[r2SCAN+rVV10] m-phase ZrO2 (P21/c) with a tellurium content of 3.12% of all cations, stress-free, one quasi-random Zr31TeO64 cell (remark: not checked against measurements): smallest pseudocubic lattice constant = 5.141 Å, second-longest pseudocubic lattice parameter = 5.232 Å, largest pseudocubic lattice parameter = 5.311 Å
[r2SCAN] non-polar orthorhombic (Pbcn) HfO2 with Y on 6.25% of the cation sites and compensating vacancies on 1.56% of the O sites, with the dopants filling adjacent cation planes in turn, normal to the polar phase's b axis, stress-free, Hf30Y2O63 cell: smallest pseudocubic lattice constant = 4.937 Å, second-longest pseudocubic lattice parameter = 5.240 Å, largest pseudocubic lattice parameter = 5.746 Å
[LDA] tetragonal (P42/nmc) Hf0.5Zr0.5O2 with Ga on 6.25% of the cation sites and Ta on 6.25% of the cation sites, stress-free, one quasi-random Hf14Zr14Ga2Ta2O64 cell (remark: not checked against measurements): smallest pseudocubic lattice constant = 5.004 Å, second-longest pseudocubic lattice parameter = 5.007 Å, largest pseudocubic lattice parameter = 5.135 Å
[PBEsol] 6.25 cat.% La + 6.25 cat.% Y co-doped tetragonal Hf0.5Zr0.5O2 (P42/nmc) with compensating O vacancies on 3.12% of O sites, stress-free, one quasi-random Hf14Zr14La2Y2O62 cell (remark: not checked against measurements): smallest pseudocubic lattice constant = 5.120 Å, second-longest pseudocubic lattice parameter = 5.121 Å, largest pseudocubic lattice parameter = 5.151 Å
[r2SCAN] tetragonal (P42/nmc) HfO2 with Si on 3.12% of the cation sites and uncompensated vacancies on 3.12% of the O sites, stress-free, one quasi-random Hf31SiO62 cell (remark: not checked against measurements; the tetragonal cell has distorted in this method): smallest pseudocubic lattice constant = 5.050 Å, second-longest pseudocubic lattice parameter = 5.065 Å, largest pseudocubic lattice parameter = 5.195 Å
[LDA] monoclinic P21/c ZrO2 with 3.12% cation-site Zn doping and 1.56% of O sites vacant for charge compensation, stress-free, one quasi-random Zr31ZnO63 cell (remark: not checked against measurements): smallest pseudocubic lattice constant = 5.090 Å, second-longest pseudocubic lattice parameter = 5.170 Å, largest pseudocubic lattice parameter = 5.245 Å
[PBEsol] tetragonal (P42/nmc) HfO2 with N on 6.25% of the anion sites and compensating vacancies on 3.12% of the O sites, stress-free, Hf32O58N4 cell (remark: not checked against measurements; the tetragonal cell is distorted, and is tetragonal only on average): smallest pseudocubic lattice constant = 5.058 Å, second-longest pseudocubic lattice parameter = 5.078 Å, largest pseudocubic lattice parameter = 5.123 Å
[r2SCAN] antipolar orthorhombic (Pbca) ZrO2 doped with 6.25 cat.% Sc, charge-compensated by oxygen vacancies on 1.56% of the O sites, clamped to the polar phase's (001) plane at 0% biaxial strain, in its own lowest orientation, one quasi-random Zr30Sc2O63 cell (remark: not checked against measurements): smallest pseudocubic lattice constant = 5.053 Å, second-longest pseudocubic lattice parameter = 5.071 Å, largest pseudocubic lattice parameter = 5.276 Å
[r2SCAN] monoclinic P21/c ZrO2 with 3.12% cation-site Sr doping and 1.56% of O sites vacant for charge compensation, clamped to the polar phase's (111) plane at +2% biaxial strain, in its own lowest orientation, one quasi-random Zr31SrO63 cell (remark: not checked against measurements): smallest pseudocubic lattice constant = 4.999 Å, second-longest pseudocubic lattice parameter = 5.172 Å, largest pseudocubic lattice parameter = 5.360 Å
[LDA] tetragonal (P42/nmc) HfO2 with Zr on 50% of the cation sites, with the dopants filling adjacent cation planes in turn, normal to the polar phase's c axis, stress-free, Hf16Zr16O64 cell: smallest pseudocubic lattice constant = 5.017 Å, second-longest pseudocubic lattice parameter = 5.017 Å, largest pseudocubic lattice parameter = 5.107 Å
[r2SCAN+rVV10] 6.25 cat.% Gd + 3.12 cat.% Ti co-doped tetragonal HfO2 (P42/nmc) with compensating O vacancies on 1.56% of O sites, stress-free, one quasi-random Hf29Gd2TiO63 cell (remark: not checked against measurements): smallest pseudocubic lattice constant = 5.079 Å, second-longest pseudocubic lattice parameter = 5.080 Å, largest pseudocubic lattice parameter = 5.148 Å
[LDA] monoclinic HfO2, space group P21/c, clamped to the polar phase's (101) plane at -3% biaxial strain, in its own lowest orientation (remark: not checked against measurements; the monoclinic phase is strongly distorted): smallest pseudocubic lattice constant = 4.828 Å, second-longest pseudocubic lattice parameter = 5.156 Å, largest pseudocubic lattice parameter = 5.412 Å
[r2SCAN] monoclinic (P21/c) HfO2 with Al on 3.12% of the cation sites and F on 1.56% of the anion sites, stress-free, one quasi-random Hf31AlO63F cell (remark: not checked against measurements): smallest pseudocubic lattice constant = 5.110 Å, second-longest pseudocubic lattice parameter = 5.160 Å, largest pseudocubic lattice parameter = 5.305 Å
[r2SCAN] antipolar orthorhombic (Pbca) ZrO2 with Y on 6.25% of the cation sites and compensating vacancies on 1.56% of the O sites, clamped to the polar phase's (111) plane at +2% biaxial strain, in its own lowest orientation, one quasi-random Zr30Y2O63 cell (remark: not checked against measurements): smallest pseudocubic lattice constant = 5.113 Å, second-longest pseudocubic lattice parameter = 5.166 Å, largest pseudocubic lattice parameter = 5.318 Å
[PBEsol] tetragonal P42/nmc HfO2 with La and Nb substituting 6.25% and 6.25% of the cations, respectively, clamped to the polar phase's (001) plane at 0% biaxial strain, in its own lowest orientation, one quasi-random Hf28La2Nb2O64 cell (remark: not checked against measurements; the tetragonal cell is distorted, and is tetragonal only on average): smallest pseudocubic lattice constant = 5.056 Å, second-longest pseudocubic lattice parameter = 5.095 Å, largest pseudocubic lattice parameter = 5.252 Å
[PBEsol] tetragonal (P42/nmc) Hf0.5Zr0.5O2 with Al on 6.25% of the cation sites and compensating vacancies on 1.56% of the O sites, clamped to the polar phase's (001) plane at -2% biaxial strain, in its own lowest orientation, one quasi-random Hf15Zr15Al2O63 cell (remark: not checked against measurements): smallest pseudocubic lattice constant = 4.914 Å, second-longest pseudocubic lattice parameter = 5.088 Å, largest pseudocubic lattice parameter = 5.126 Å
[LDA] monoclinic (P21/c) ZrO2 with Sc on 3.12% of cation sites and F on 1.56% of anion sites, stress-free, one quasi-random Zr31ScO63F cell (remark: not checked against measurements): smallest pseudocubic lattice constant = 5.087 Å, second-longest pseudocubic lattice parameter = 5.176 Å, largest pseudocubic lattice parameter = 5.243 Å
[PBEsol] Ti-doped antipolar orthorhombic Pbca ZrO2 with 6.25% of the cation sites occupied by Ti, clamped to the polar phase's (001) plane at -3% biaxial strain, in its own lowest orientation, one quasi-random Zr30Ti2O64 cell (remark: not checked against measurements): smallest pseudocubic lattice constant = 4.879 Å, second-longest pseudocubic lattice parameter = 5.091 Å, largest pseudocubic lattice parameter = 5.271 Å
[PBEsol] antipolar Pbca Hf0.5Zr0.5O2 co-doped with 12.5% Y and 6.25% Ti on the cation sublattice and charge-compensated by 3.12% vacancies on the O sublattice, stress-free, one quasi-random Hf13Zr13Y4Ti2O62 cell (remark: not checked against measurements): smallest pseudocubic lattice constant = 5.043 Å, second-longest pseudocubic lattice parameter = 5.104 Å, largest pseudocubic lattice parameter = 5.235 Å
[r2SCAN] antipolar orthorhombic (Pbca) ZrO2 with Al on 3.12% of the cation sites, Gd on 3.12% of the cation sites and compensating vacancies on 1.56% of the O sites, stress-free, one quasi-random Zr30AlGdO63 cell (remark: not checked against measurements): smallest pseudocubic lattice constant = 5.053 Å, second-longest pseudocubic lattice parameter = 5.108 Å, largest pseudocubic lattice parameter = 5.263 Å
[r2SCAN+rVV10] monoclinic (P21/c) HfO2 with Sc on 6.25% of the cation sites and compensating vacancies on 1.56% of the O sites, clamped to the polar phase's (111) plane at -2% biaxial strain, in its own lowest orientation, one quasi-random Hf30Sc2O63 cell (remark: not checked against measurements; the monoclinic phase is strongly distorted): smallest pseudocubic lattice constant = 5.024 Å, second-longest pseudocubic lattice parameter = 5.134 Å, largest pseudocubic lattice parameter = 5.322 Å
[PBEsol] monoclinic ZrO2, space group P21/c, clamped to the polar phase's (011) plane at -3% biaxial strain, in its own lowest orientation (remark: not checked against measurements): smallest pseudocubic lattice constant = 5.099 Å, second-longest pseudocubic lattice parameter = 5.168 Å, largest pseudocubic lattice parameter = 5.392 Å
[r2SCAN] antipolar Pbca phase of HfO2 with In and Ta substituted on 3.12% and 3.12% of the cation sites, respectively, stress-free, one quasi-random Hf30InTaO64 cell (remark: not checked against measurements): smallest pseudocubic lattice constant = 5.005 Å, second-longest pseudocubic lattice parameter = 5.063 Å, largest pseudocubic lattice parameter = 5.227 Å
[PBEsol] monoclinic P21/c HfO2 with 3.12% cation-site Ba doping and 1.56% of O sites vacant for charge compensation, clamped to the polar phase's (111) plane at -2% biaxial strain, in its own lowest orientation, one quasi-random Hf31BaO63 cell (remark: not checked against measurements; the monoclinic phase is strongly distorted): smallest pseudocubic lattice constant = 5.053 Å, second-longest pseudocubic lattice parameter = 5.137 Å, largest pseudocubic lattice parameter = 5.348 Å